DFT results

Task: estimate the HSE06@PBE result for the Zn₂SSe(11-20) surface in P3m1, No. 156 (7.8 Å film).
Answer: computed bandgap 3.5 eV

Q: What does RPBE+D3 give for the Al₃Ag(1 1 1) surface in Pm-3m, No. 221 (18.8 Å film)?
A: The computed bandgap is 0.0 eV.

Task: estimate the HSE06@PBE result for the Cd₂SSe(11-20) surface in P3m1, No. 156 (8.6 Å film).
Answer: computed bandgap 2.5 eV

Q: What does DFT-PBEsol give for Cs3KF4 in Pm-3m?
A: The computed bandgap is 5.2 eV.